DFT results

| Crystal | Space group | Case | Method | Lowest q = 0 optical phonon frequency ν_opt (minus sign if imaginary) [1/cm] |
|---|---|---|---|---|
| C8H18N2O4 | C2/m | at 2 GPa | r²SCAN+D3(BJ) | -77.14 |
| Mg3La3RuPd2 | P-62m | - | PET-OMat-S (machine-learned potential) | 75.50 |
| ordered Sc3Ga0.5Al0.5 | P-6m2 | - | MACE-MPA-0 (machine-learned potential) | 89.12 |
| CaRhPtSi2 | I-4m2 | - | SevenNet-l3i5 (machine-learned potential) | 102.6 |